DFT results

crystal & method & remark & energy change of the surface reaction, each species adsorbed on its own [eV] \\
\hline
reaction Hf(CH3)(NH3)Cp2* → Hf(NH3)Cp2* + CH3* on Hf/N-terminated HfN(100) & rev-vdW-DF2 & this method puts whole depositions too far uphill & -1.11 \\